rhombohedral Cu2 Ni2 Sn1 Zn3 in #166
functional: DFT-HSE06
average volume per atom: 13 Å³/atom